Relaxed structures from a DFT study of interstitial N near the interface of amorphous Al2O3 on amorphous InGaZn4O7

They can include metastable forms and reference structures, such as a clean host or a free molecule. Learned potentials proposed many of the starting structures, and made any amorphous part.

A periodic cell (Al104Ga22In22NO310Zn88, charge -1), relaxed in HSE06:
547
Lattice="11 11 0 -11 11 0 0 0 25.5228" pbc="T T T"
Zn 3.567 4.393 0.023
Al -7.381 12.344 0.004
Al 3.621 12.349 0.016
Zn 3.568 15.397 0.04
Zn 0.548 1.342 0.131
O -2.444 7.759 0.158
Zn 0.558 12.345 0.19
O -5.482 14.889 0.157
O 5.513 14.888 0.159
O -2.441 18.75 0.154
Al -0.319 4.587 0.312
Al -0.316 15.591 0.337
Zn 2.23 6.991 0.366
Zn -0.491 7.905 0.419
Zn -5.917 8.633 0.359
Zn 5.086 8.63 0.36
Zn 2.228 17.971 0.356
Zn -0.49 18.906 0.436
Ga -4.358 11.494 0.495
Ga 6.642 11.487 0.499
O -4.001 9.726 0.558
O 7.004 9.72 0.557
In -3.438 5.826 0.654
In -3.433 16.812 0.662
O -7.804 8.843 0.76
O 3.199 8.848 0.753
O 2.99 5.612 1.4
O -5.006 7.203 1.407
O 6.004 7.195 1.404
Zn -2.377 13.273 1.425
Zn 8.61 13.29 1.4
O 2.987 16.615 1.419
O -7.034 12.84 1.664
O 3.954 12.853 1.681
O -0.57 1.541 1.774
O -0.563 12.544 1.828
O -3.243 3.969 2.034
O -0.139 4.467 2.091
O 0.868 7.598 2.077
In 7.748 8.434 2.09
In -3.262 8.451 2.094
O -4.13 12.343 2.102
O 6.868 12.355 2.098
O -3.226 14.957 2.055
O -0.136 15.476 2.12
O 0.868 18.594 2.097
In -5.278 14.178 2.251
In 5.71 14.185 2.251
Zn 4.457 6.508 2.362
Zn 4.455 17.519 2.373
Zn 1.354 5.69 2.539
O -2.382 6.572 2.517
O -2.372 17.559 2.529
Zn -8.623 8.881 2.596
Zn 2.362 8.917 2.59
Zn 1.361 16.696 2.575
Zn 10.706 10.878 2.724
Zn -0.253 10.882 2.812
O -1.473 9.361 2.92
O -1.45 20.331 2.9
O -9.322 10.668 3.004
O 1.692 10.693 2.971
Ga -7.94 11.95 3.018
Ga 3.058 11.953 3.043
Zn 0.32 2.77 3.114
Zn 0.333 13.782 3.155
O -6.147 15.847 3.272
O 4.848 15.86 3.287
Zn -0.521 7.697 3.513
In -2.092 4.811 3.607
O -7.214 7.903 3.622
O 3.798 7.923 3.575
O -4.058 9.58 3.613
O 6.975 9.607 3.585
In -2.059 15.806 3.629
Zn -0.502 18.691 3.554
O 2.17 2.436 3.734
O -6.616 11.005 3.841
O 4.401 11.014 3.848
O 2.175 13.436 3.793
Zn -4.708 11.635 3.858
Zn 6.303 11.656 3.864
O -5.443 13.527 4.343
O 5.558 13.547 4.344
O 1.959 5.458 4.407
Zn -5.706 8.914 4.443
Zn 5.311 8.937 4.374
O 1.955 16.459 4.444
Ga 8.648 10.007 4.549
O -0.833 3.356 4.632
In 3.418 3.834 4.623
Ga -2.377 10.004 4.565
In 3.424 14.847 4.631
O 10.284 11.147 4.719
O -0.786 14.379 4.689
Zn -5.271 5.691 4.813
O 0.884 8.368 4.842
O -0.739 11.145 4.78
Zn -5.219 16.659 4.783
O -1.055 6.273 4.947
O 0.916 19.361 4.884
Zn 2.579 7.333 5.004
O -1.04 17.285 4.996
Zn -9.962 10.308 5.069
Zn 2.608 18.307 5.095
O -3.443 5.005 5.255
O 7.698 11.426 5.333
O -3.406 15.981 5.282
O 6.363 7.336 5.444
Zn 0.935 10.286 5.352
O -3.333 11.413 5.351
O -4.701 7.346 5.536
In 0.357 4.8 5.644
O -2.113 8.582 5.703
Zn -6.756 11.427 5.737
In 0.384 15.826 5.738
O -2.068 19.614 5.714
Zn 4.242 11.379 5.756
Ga -2.93 6.836 5.87
Zn -1.579 12.544 5.929
Zn 9.404 12.527 5.897
Ga -2.876 17.85 5.878
O -6.345 15.607 6.044
O 5.209 9.728 6.144
O 4.623 15.627 6.073
O -5.884 9.729 6.194
O -8.614 11.131 6.182
In -4.556 14.186 6.184
In 6.423 14.203 6.183
O 2.406 11.181 6.263
O 1.759 3.47 6.502
In -0.324 7.894 6.556
In -0.28 18.936 6.616
O 1.814 14.591 6.674
O 3.235 7.782 6.756
Zn -4.355 10.791 6.925
Zn 6.676 10.822 6.92
O 3.242 18.724 6.862
Zn 1.459 1.556 6.972
O -5.646 12.439 7.004
O 5.363 12.436 7.001
Zn 1.552 12.67 7.033
Zn 5.28 8.092 7.096
O 8.174 13.45 7.136
Zn -5.677 8.135 7.247
O -2.813 13.433 7.157
O 0.514 6.119 7.322
O 0.627 9.511 7.378
O 0.561 17.146 7.418
Zn -8.272 9.565 7.501
O -0.343 1.389 7.558
Zn 2.666 9.534 7.59
O -0.28 12.496 7.578
O 0.73 20.381 7.611
O -2.297 6.875 7.668
O -2.225 17.946 7.694
Zn 4.729 5.127 7.924
Zn 4.654 16.118 7.954
Zn 2.294 6.75 8.062
O -4.729 15.041 8.191
O 6.213 15.026 8.182
Ga 1.875 3.749 8.344
Zn 2.306 17.807 8.261
O 5.656 6.788 8.409
O -4.19 9.601 8.442
Zn -1.333 2.818 8.52
O -5.431 6.748 8.541
O 6.825 9.76 8.508
Ga 1.975 14.841 8.533
Zn 0.031 10.858 8.634
Zn -6.761 12.196 8.585
Zn 4.248 12.173 8.574
Zn -1.27 13.867 8.554
Zn 0.022 21.806 8.68
O 3.014 5.08 8.786
Zn -0.859 5.699 8.834
O -8.483 13.092 8.839
Zn -3.962 13.388 8.827
Zn 6.991 13.372 8.811
Zn -3.756 5.617 8.867
O -7.157 10.305 8.939
O 3.861 10.293 8.948
O 2.571 13.125 8.883
Zn -3.695 16.617 8.896
Zn -0.734 16.726 8.97
In 8.341 8.534 9.107
O 3.107 16.135 9.121
O 0.28 3.948 9.202
In -2.61 8.468 9.17
O -2.187 15.47 9.35
O -2.282 4.457 9.356
O 0.414 15.011 9.447
O 2.174 7.96 9.517
O -1.479 10.146 9.677
O 9.501 10.127 9.755
O -5.278 12.397 9.908
O 5.674 12.432 9.941
O 2.408 18.734 9.898
O -0.728 7.232 10.046
Zn -5.271 10.222 10.071
Zn 5.7 10.259 10.13
O -2.377 13.038 10.104
O 8.55 13.038 10.092
O 1.177 10.973 10.243
Zn 5.535 7.373 10.267
O -9.823 10.964 10.269
O -0.52 18.13 10.277
O -3.506 7.075 10.421
Zn -5.498 7.286 10.403
O -3.45 18.12 10.387
Ga 0.979 7.308 10.74
In -8.135 9.63 10.736
In 2.865 9.588 10.718
Zn 3.183 4.984 10.804
Ga -2.436 11.351 10.8
Ga 8.553 11.376 10.867
In -8.851 12.682 10.979
In 2.154 12.696 10.964
Ga -2.605 3.678 11.12
O 4.826 5.798 11.088
Ga -2.503 14.673 11.146
Ga 1.11 18.278 11.083
Zn 0.288 4.345 11.194
Zn 3.477 16.135 11.246
O 4.734 8.769 11.296
O -6.221 8.86 11.256
O -3.778 10.304 11.335
Zn -0.206 9.957 11.359
O 7.139 10.432 11.431
Ga -5.527 13.486 11.374
Ga 5.387 13.51 11.388
O -7.28 14.153 11.364
O -4.295 14.864 11.393
O 6.588 14.922 11.38
Zn 0.432 15.414 11.42
Zn -0.214 20.99 11.431
O 1.553 5.737 11.462
O 3.681 14.205 11.47
Zn -2.059 6.945 11.726
Zn -2.004 17.994 11.725
O -1.434 4.968 11.831
O 3.505 11.325 11.786
O 1.187 8.726 11.908
O -7.555 11.325 11.887
O -1.37 15.972 11.863
O -6.043 6.156 11.978
O 0.702 2.692 12.094
O 0.696 13.627 12.127
O 1.725 16.794 12.089
O 1.211 19.826 12.059
O -1.246 11.338 12.201
O 9.795 11.451 12.204
N 4.857 5.768 12.572
O -1.559 8.6 12.654
O -1.575 19.687 12.655
Zn -4.504 5.326 12.814
O -2.527 2.653 12.897
Zn -4.329 16.261 12.916
Zn 4.738 7.669 13.049
Zn -6.22 7.879 12.991
Zn -3.188 9.616 13.041
O -5.212 12.547 13.018
O -2.459 13.675 12.96
Ga -0.781 2.006 13.138
Zn 7.726 9.568 13.052
O 5.62 12.695 13.138
Ga -0.806 12.89 13.072
Al 4.118 11.602 13.387
Al -6.81 11.727 13.42
Zn -6.836 14.996 13.413
Zn 0.125 8.525 13.617
O -2.954 6.247 13.66
O -2.881 17.309 13.677
Zn 0.039 19.622 13.711
Zn -1.24 5.31 13.784
Zn -1.241 16.359 13.822
O 3.067 18.607 13.912
O 2.963 7.679 13.976
O -7.593 13.118 14.046
Zn 1.611 2.752 14.134
O -4.635 8.344 14.143
O 6.351 8.367 14.114
Ga -3.901 13.41 14.123
Ga 7.135 13.431 14.128
Zn 1.528 13.802 14.146
Zn 4.324 14.277 14.095
Al 2.074 17.134 14.072
O 3.129 12.73 14.194
O 0.3 6.679 14.338
O 4.249 10.101 14.321
O 2.79 15.498 14.268
O 0.314 17.76 14.309
O 0.308 1.268 14.384
O -0.474 3.719 14.429
O 2.544 4.572 14.373
O -6.762 10.151 14.379
O -0.243 14.932 14.44
O -4.747 15.023 14.427
O 6.216 15.084 14.366
Al 2.115 6.26 14.515
O 0.115 12.376 14.502
O -3.752 10.645 14.633
O 7.21 10.678 14.62
O 1.203 9.752 14.722
O 1.262 20.684 14.842
Al -8.106 9.023 14.943
Al 2.845 9.134 14.947
Al -3.38 7.341 15.006
Al -3.456 18.349 15.019
Al 5.78 9.794 15.249
Al -5.196 9.8 15.267
Al 0.343 11.06 15.549
Al -10.622 11.04 15.56
O -3.193 12.906 15.809
O 7.817 12.903 15.79
O -1.875 7.824 15.908
O -2.026 18.876 15.924
O 4.263 5.644 16.016
O -1.291 10.468 15.988
O 9.725 10.465 15.961
Al -2.88 11.211 16.02
Al 8.115 11.188 16
Al -0.213 3.799 16.141
Al -5.112 15.737 16.07
Al 5.941 15.787 16.071
O 4.409 16.702 16.052
O 1.923 17.06 16.061
Al 0.29 17.747 16.119
Al 3.111 4.211 16.198
Al 0.083 6.829 16.154
O 4.602 14.237 16.169
Al -0.155 14.857 16.156
Al 3.03 15.436 16.178
O -4.294 17.388 16.201
O 1.516 3.237 16.31
O 1.802 6.25 16.275
O -4.104 6.38 16.271
O -6.336 14.244 16.305
O 1.56 14.288 16.308
O -0.896 5.432 16.626
O -7.79 8.501 16.59
O 3.181 8.738 16.583
O -5.625 11.177 16.599
O 5.352 11.19 16.57
O -4.62 8.904 16.711
O 6.33 8.905 16.695
O -0.817 16.494 16.674
O -3.599 4.157 17.005
Al -1.264 9.046 17.019
O 0.942 11.556 17.044
O -3.563 15.207 17.017
Al -1.262 20.005 16.981
O 0.335 8.318 17.127
O -10.075 11.539 17.073
Al 4.858 12.789 17.142
O 0.353 19.252 17.075
Al -6.1 12.779 17.197
O -1.123 2.884 17.271
O -1.112 13.96 17.256
Al 3.505 17.502 17.412
Al -2.473 5.396 17.548
Al 3.397 6.352 17.462
Al 1.646 13.008 17.547
Al 7.979 13.548 17.54
Al -2.995 13.589 17.526
Al 1.616 1.991 17.592
Al -2.387 16.381 17.59
O 7.735 10.989 17.744
Al 6.366 7.425 17.759
Al -4.574 7.474 17.818
Al 1.965 8.734 17.82
O -3.241 10.984 17.761
Al 1.952 19.705 17.821
O 3.036 4.642 17.981
Al -4.892 10.245 17.998
Al 6.063 10.225 17.973
O -7.7 12.528 17.97
O 3.306 12.543 17.974
O 3.115 15.738 17.967
O 6.182 13.344 18.232
O -4.758 13.331 18.272
O 4.986 6.497 18.417
O -5.984 6.6 18.456
O -3.227 6.612 18.607
O 2.462 7.278 18.646
O -3.249 17.594 18.558
O 2.416 18.233 18.618
O -1.516 9.451 18.723
O -1.487 20.459 18.686
O -8.78 10.055 18.873
O 2.19 10.078 18.903
O 1.117 13.945 18.948
O 1.09 2.914 18.994
Al -0.809 3.085 19.12
O -1.846 4.582 19.106
O -4.995 8.835 19.1
O 5.939 8.793 19.064
O -2.155 12.905 19.064
O 8.792 12.898 19.096
Al -0.772 14.097 19.115
O -1.811 15.597 19.148
Al 8.934 11.141 19.244
O -5.897 11.146 19.342
O 5.091 11.125 19.337
Al -2.045 11.155 19.262
Al -7.658 11.347 19.284
Al 3.331 11.357 19.289
Al 2.527 15.192 19.508
Al 2.512 4.159 19.569
Al 5.745 14.101 19.74
Al -5.224 14.103 19.758
O -4.555 4.697 20.065
O 1.13 5.32 20.061
Al -5.81 5.938 20.08
Al 5.185 5.932 20.072
Al -0.981 8.512 20.094
O -7.027 14.083 20.142
O 3.951 14.104 20.129
O -4.543 15.702 20.091
O 1.142 16.305 20.069
Al -0.988 19.525 20.077
Al -2.819 5.636 20.163
O 0.737 8.424 20.214
Al -2.838 16.649 20.16
O 0.735 19.42 20.181
Al 2.017 6.993 20.334
O -0.319 11.266 20.297
O 10.685 11.269 20.285
Al 2.029 17.974 20.328
Al -9.816 10.157 20.447
O -1.645 6.996 20.483
Al 1.184 10.165 20.463
O -1.698 18.032 20.46
O 3.57 5.56 20.638
Al -5.948 8.641 20.576
Al 5.034 8.643 20.569
O -3.227 10.833 20.577
O 7.761 10.803 20.566
O 3.572 16.58 20.64
O -8.54 11.421 20.819
O 2.457 11.444 20.836
Al -4.879 11.344 20.872
Al 6.11 11.338 20.861
O -0.503 3.059 20.965
O -7.675 8.332 20.978
O 3.317 8.334 20.995
O -0.459 14.04 20.954
O -5.142 7.156 21.197
O 5.847 7.155 21.187
O -5.058 13.067 21.183
O 5.91 13.061 21.161
Al 0.537 4.404 21.415
Al 0.574 15.377 21.425
Al -0.26 1.452 21.672
O -1.481 9.194 21.665
O -5.691 9.987 21.662
O 5.302 9.984 21.661
Al -0.247 12.444 21.687
O -1.465 20.203 21.659
Al -6.695 13.611 21.869
Al 4.267 13.624 21.862
O 2.152 3.785 22.011
O -2.646 5.561 22.028
O 2.185 14.777 22.045
O -2.619 16.565 22.028
O 1.838 6.638 22.137
O 1.838 17.641 22.135
Al -1.97 7.304 22.2
Al -2.58 10.502 22.241
Al 8.412 10.492 22.235
Al -1.973 18.309 22.189
O -10.043 10.078 22.386
O 0.942 10.104 22.398
Al 3.273 5.333 22.497
O -1.758 12.144 22.543
O 9.235 12.135 22.532
Al 3.281 16.336 22.506
Al -8.649 11.323 22.602
Al 2.349 11.337 22.62
Al -8.018 8.063 22.743
Al 2.987 8.06 22.752
O -7.031 12.143 22.793
O 3.968 12.154 22.805
O -6.293 15.073 22.828
O 4.712 15.081 22.821
O 1.069 1.628 22.928
O 1.068 12.642 22.948
O -0.234 4.847 22.957
O -3.368 7.938 23.009
O 7.628 7.948 22.994
O -4.154 11.319 23.004
O 6.841 11.317 22.995
O -0.212 15.823 22.964
Al -5.023 7.214 23.081
Al 5.975 7.216 23.074
O -6.787 6.822 23.162
O 4.214 6.812 23.163
Al -2.057 4.594 23.336
O -0.563 7.503 23.281
Al -2.043 15.596 23.341
O -0.564 18.495 23.268
Al -0.385 9.316 23.384
Al -5.925 10.552 23.386
Al 5.07 10.557 23.384
O -3.443 14.39 23.397
O 7.549 14.383 23.395
Al -0.384 20.309 23.374
O -7.732 9.835 23.478
O 3.266 9.838 23.479
Al 7.89 12.663 23.542
Al 0.819 6.363 23.648
Al -3.104 12.67 23.551
Al 0.818 17.361 23.649
Al 1.643 3.279 23.747
Al 1.642 14.282 23.774
O 8.967 9.947 23.9
O -2.033 9.954 23.905
Al -4.956 15.224 24
Al 6.038 15.218 24.001
O 2.271 5.085 24.071
O -5.247 8.861 24.081
O 5.751 8.859 24.08
O 2.276 16.101 24.087
O -4.464 5.878 24.21
O 1.936 7.868 24.21
O -4.456 16.882 24.204
O 1.935 18.868 24.209
Al -3.302 8.892 24.547
Al 7.698 8.886 24.544
O -7.996 13.74 24.748
O 3.012 13.749 24.764
Al -8.884 9.565 24.986
Al 2.117 9.572 24.985
O 0.38 3.172 25.061
O -1.934 4.746 25.113
O 0.299 9.532 25.092
O -5.952 11.399 25.074
O 5.047 11.4 25.082
O 0.394 14.175 25.103
O -1.925 15.744 25.12
O 0.296 20.531 25.088
O -2.994 12.48 25.271
O 8.003 12.471 25.261
O 0.343 6.153 25.412
O -8.829 11.322 25.448
O 2.172 11.331 25.436
O 0.339 17.157 25.418
